Computed values

| Formula | Space group | Method | Result |
|---|---|---|---|
| Bi$_4$Se$_3$S$_3$ | Pmc2$_1$ | r2SCAN+rVV10 | single-crystal elastic constant C44 23.7 GPa; single-crystal elastic constant C55 5.4 GPa; single-crystal elastic constant C66 33.2 GPa |
| PbUSiO6·H2O | P21/c | DFT (r2SCAN) | single-crystal elastic constant C44 40.6 GPa; single-crystal elastic constant C55 22.9 GPa; single-crystal elastic constant C66 26.2 GPa; single-crystal elastic constant C15 -2.7 GPa; single-crystal elastic constant C25 0.4 GPa; single-crystal elastic constant C35 -8.9 GPa |
| TaMnTe$_4$ | P$\bar{3}$m1 | r2SCAN+rVV10 | single-crystal elastic constant C11 86.9 GPa; single-crystal elastic constant C12 19.8 GPa; single-crystal elastic constant C13 17.6 GPa; single-crystal elastic constant C33 29.0 GPa; single-crystal elastic constant C44 7.7 GPa; single-crystal elastic constant C14 -4.3 GPa |
| Ta2GaSb3 | P-4m2 | DFT (r2SCAN) | single-crystal elastic constant C11 207 GPa; single-crystal elastic constant C12 90.8 GPa; single-crystal elastic constant C13 65.5 GPa; single-crystal elastic constant C33 297 GPa; single-crystal elastic constant C44 79.8 GPa; single-crystal elastic constant C66 105 GPa |
| C$_{12}$H$_{26}$Br$_2$N$_2$O$_2$ | P$\bar{1}$ | r2SCAN+rVV10 | single-crystal elastic constant C11 18.3 GPa; single-crystal elastic constant C12 13.7 GPa; single-crystal elastic constant C13 7.8 GPa; single-crystal elastic constant C22 28.9 GPa; single-crystal elastic constant C23 11.0 GPa; single-crystal elastic constant C33 23.4 GPa |
| Rh$_6$CoV$_2$ | Fmmm | DFT (r2SCAN) | single-crystal elastic constant C11 337 GPa; single-crystal elastic constant C12 199 GPa; single-crystal elastic constant C13 207 GPa; single-crystal elastic constant C22 372 GPa; single-crystal elastic constant C23 185 GPa; single-crystal elastic constant C33 342 GPa |
| NiNdGe$_3$ | Cmmm | DFT (r2SCAN) | single-crystal elastic constant C11 192 GPa; single-crystal elastic constant C12 58.7 GPa; single-crystal elastic constant C13 47.4 GPa; single-crystal elastic constant C22 251 GPa; single-crystal elastic constant C23 52.4 GPa; single-crystal elastic constant C33 176 GPa |
| Ca2Pt6P | C2/m | DFT (r2SCAN) | single-crystal elastic constant C11 253 GPa; single-crystal elastic constant C12 102 GPa; single-crystal elastic constant C13 135 GPa; single-crystal elastic constant C22 268 GPa; single-crystal elastic constant C23 124 GPa; single-crystal elastic constant C33 202 GPa |
| C$_{24}$H$_{40}$N$_2$O$_4$ | P$\bar{1}$ | r2SCAN+rVV10 | single-crystal elastic constant C24 1.1 GPa; single-crystal elastic constant C25 0.9 GPa; single-crystal elastic constant C26 2.5 GPa; single-crystal elastic constant C34 5.8 GPa; single-crystal elastic constant C35 -1.8 GPa; single-crystal elastic constant C36 2.2 GPa |
| WCaSbO$_6$ | C2/c | r2SCAN+U | single-crystal elastic constant C11 203 GPa; single-crystal elastic constant C12 164 GPa; single-crystal elastic constant C13 59.4 GPa; single-crystal elastic constant C22 228 GPa; single-crystal elastic constant C23 53.9 GPa; single-crystal elastic constant C33 104 GPa |
| CoMgGe$_2$O$_6$ | P$\bar{1}$ | r2SCAN+U | single-crystal elastic constant C44 63.0 GPa; single-crystal elastic constant C55 66.2 GPa; single-crystal elastic constant C66 65.8 GPa; single-crystal elastic constant C14 -4.4 GPa; single-crystal elastic constant C15 -10.4 GPa; single-crystal elastic constant C16 -12.7 GPa |
| SrRu2Ga2B | P4/mmm | DFT (r2SCAN) | single-crystal elastic constant C11 319 GPa; single-crystal elastic constant C12 75.0 GPa; single-crystal elastic constant C13 41.6 GPa; single-crystal elastic constant C33 170 GPa; single-crystal elastic constant C44 66.5 GPa; single-crystal elastic constant C66 94.9 GPa |
| Al2P4S13 | P-1 | r2SCAN+rVV10 | single-crystal elastic constant C11 32.7 GPa; single-crystal elastic constant C12 8.3 GPa; single-crystal elastic constant C13 15.4 GPa; single-crystal elastic constant C22 64.0 GPa; single-crystal elastic constant C23 9.3 GPa; single-crystal elastic constant C33 27.3 GPa |
| Ru$_2$ScSr$_3$O$_9$ | P$\bar{3}$m1 | DFT (r2SCAN) | single-crystal elastic constant C11 299 GPa; single-crystal elastic constant C12 106 GPa; single-crystal elastic constant C13 120 GPa; single-crystal elastic constant C33 280 GPa; single-crystal elastic constant C44 113 GPa; single-crystal elastic constant C14 -23.5 GPa |
| La$_4$N$_2$TeSe$_2$ | C2/m | r2SCAN+rVV10 | single-crystal elastic constant C44 24.9 GPa; single-crystal elastic constant C55 25.7 GPa; single-crystal elastic constant C66 32.8 GPa; single-crystal elastic constant C15 -5.2 GPa; single-crystal elastic constant C25 -3.6 GPa; single-crystal elastic constant C35 8.2 GPa |
| ZrPd6Zn | P4/mmm | DFT (r2SCAN) | single-crystal elastic constant C11 266 GPa; single-crystal elastic constant C12 102 GPa; single-crystal elastic constant C13 156 GPa; single-crystal elastic constant C33 219 GPa; single-crystal elastic constant C44 94.3 GPa; single-crystal elastic constant C66 24.6 GPa |
| Ba2Al2Ge3 | C2/m | DFT (r2SCAN) | single-crystal elastic constant C11 97.4 GPa; single-crystal elastic constant C12 19.6 GPa; single-crystal elastic constant C13 23.9 GPa; single-crystal elastic constant C22 78.5 GPa; single-crystal elastic constant C23 34.0 GPa; single-crystal elastic constant C33 79.6 GPa |
| Nb$_7$Ta$_3$ | C2/m | DFT (r2SCAN) | single-crystal elastic constant C11 229 GPa; single-crystal elastic constant C12 158 GPa; single-crystal elastic constant C13 165 GPa; single-crystal elastic constant C22 237 GPa; single-crystal elastic constant C23 157 GPa; single-crystal elastic constant C33 229 GPa |
| C$_4$H$_{12}$Br$_4$CuN$_2$ | C2/c | r2SCAN+rVV10 | single-crystal elastic constant C11 32.5 GPa; single-crystal elastic constant C12 17.1 GPa; single-crystal elastic constant C13 12.5 GPa; single-crystal elastic constant C22 19.4 GPa; single-crystal elastic constant C23 11.0 GPa; single-crystal elastic constant C33 23.6 GPa |
| anti-Ruddlesden–Popper Bi$_2$Ca$_4$O | - | r2SCAN+rVV10 | single-crystal elastic constant C11 106 GPa; single-crystal elastic constant C12 25.7 GPa; single-crystal elastic constant C13 26.9 GPa; single-crystal elastic constant C33 91.1 GPa; single-crystal elastic constant C44 28.4 GPa; single-crystal elastic constant C66 45.7 GPa |
| HfZrC | P3m1 | DFT (r2SCAN) | single-crystal elastic constant C11 321 GPa; single-crystal elastic constant C12 64.1 GPa; single-crystal elastic constant C13 50.1 GPa; single-crystal elastic constant C33 258 GPa; single-crystal elastic constant C44 22.6 GPa; single-crystal elastic constant C14 27.1 GPa |
| InGd | Pmmm | DFT (r2SCAN) | single-crystal elastic constant C44 52.5 GPa; single-crystal elastic constant C55 49.6 GPa; single-crystal elastic constant C66 38.7 GPa |
| MgBaO$_2$ | Cmcm | DFT (r2SCAN) | single-crystal elastic constant C11 177 GPa; single-crystal elastic constant C12 66.1 GPa; single-crystal elastic constant C13 45.2 GPa; single-crystal elastic constant C22 181 GPa; single-crystal elastic constant C23 49.5 GPa; single-crystal elastic constant C33 171 GPa |
| NiAg$_2$BaF$_6$ | P2$_1$/c | r2SCAN+U | single-crystal elastic constant C44 20.2 GPa; single-crystal elastic constant C55 10.3 GPa; single-crystal elastic constant C66 17.6 GPa; single-crystal elastic constant C15 3.0 GPa; single-crystal elastic constant C25 12.6 GPa; single-crystal elastic constant C35 -10.3 GPa |